Simulation summary

Task: estimate the r2SCAN+rVV10 result for the reaction CH3* + H* → CH2* + H2(g) (elimination from an adsorbed fragment; the group's H leaves with the other site's H, and its C atom bonds to that site) at an atom of a step's edge and a top atom bonded to it (Si-CH3 and C-H) on otherwise H-covered 4H-SiC(000-1) with bilayer steps (2.62 nm² cell).
Answer: new C-C bond length in the product 1.58 Å

Q: What does r2SCAN+rVV10 give for the reaction C2H2(g) → C2H2* (addition to dangling bonds; one C atom bonds to each site) at two neighbouring top atoms (bare C and bare C) on diamond (111) face with all other surface sites capped by H atoms (0.88 nm² simulation cell)?
A: The d(C–C) in the product, shorter of two new bonds is 1.54 Å and the newly formed C–C bond length in the product (longer of two) is 1.54 Å.